[DFT (r2SCAN)] chlorine substituted for cobalt at the Σ11 (113)[1-10] symmetrical tilt grain boundary in fluorite-structured CoSi2, 1 solute atom per 0.94 nm² (remark: not checked against measurements; the solute relaxes over 1 Å off that site): segregation energy from a substitutional site in bulk CoSi2 (negative if bound) (most stable site) = -0.91 eV